Q: What does WC give for Ta3MoSiP3 [Amm2] (remark: doubtful: it includes the strain energy of another functional's geometry)?
A: The E_form is -0.77 eV/atom.